Simulation summary

crystal & symmetry & case & method & remark & result \\
\hline
GaAl2As3 & I-4m2 & at 2 GPa & PBEsol & - & min. optical phonon freq. at Γ (imag. as negative) 74.46 1/cm; lattice thermal conductivity (κ$_{xx}$ + κ$_{yy}$ + κ$_{zz}$)/3 at room temperature 36.47 W/(m·K); lattice contribution to the thermal conductivity normal to the c axis at room temperature 40.14 W/(m·K); average lattice thermal conductivity of the isotopically pure crystal at room temperature 36.78 W/(m·K) \\
Li3PS4 & P-43m & - & r2SCAN & - & a 5.966 Å; ρ$_{calc}$ 1.407 g/cm^3; average nearest-neighbor distance 2.200 Å \\
Al$_2$GaN$_3$ & Imm2 & at 20 GPa & r2SCAN & without LO-TO splitting & highest phonon wavenumber at q = 0 (without LO–TO splitting) 817 1/cm \\
Cu$_4$PdSb & F$\bar{4}$3m & - & r2SCAN-L & - & volume per atom 14.2 A^3/atom \\
AlBN2 & Cm & - & r2SCAN+rVV10 & - & volume per atom 8.9 A^3/atom \\
Hf2ZrVN4 & P4mm & - & PET-OMat-S (machine-learned potential) & not the ground state & min. optical phonon freq. at Γ (imag. as negative) 101.6 1/cm \\
AlAu$_2$Ti & P6$_3$/mmc & - & HSEsol & - & near-Fermi-level density of states (DOS, window half-width ≈ 0.2 eV) 0.427 states/eV per atom \\
Ca2Zn2O2SeTe & P3m1 & - & PBEsol & - & volume per atom 19.6 A^3/atom \\
PtNb & P4/mmm & - & PBEsol & - & bulk modulus B 257 GPa \\
LuRb$_2$SbTe$_4$ & P2/m & - & HSE06 & - & calculated minimum direct energy gap 1.748 eV \\
GaAgMg$_2$Te$_4$ & I$\bar{4}$2m & +4.5% strain along [001], no Poisson relaxation & LDA & - & energy difference ΔE with respect to the unstrained lattice 10.58 meV/atom; uniaxial stress σ (positive in tension) 2.461 GPa \\
Tl$_3$IBr$_2$ & Immm & - & r2SCAN & - & ρ$_{calc}$ 6.304 g/cm^3; average nearest-neighbor distance 3.344 Å; a 4.814 Å; lattice parameter b 6.836 Å; c-axis lattice parameter 14.40 Å; I-site bond length averaged over the 6 nearest neighbours 3.484 Å \\
PdBaO$_3$ & P6$_3$mc & - & PBEsol & - & volume per atom 14.8 A^3/atom \\
Mg$_2$AsSbO$_6$ & R$\bar{3}$ & - & EV93 & - & conduction-band effective mass 0.45 m_0 \\
ZnCd2Se3 & Cc & - & r2SCAN & - & min. optical phonon freq. at Γ (imag. as negative) 38.11 1/cm \\
ScSbFe$_2$O$_6$ & R3 & - & PBEsol & not the ground state; without LO-TO splitting & highest phonon wavenumber at q = 0 (without LO–TO splitting) 549 1/cm \\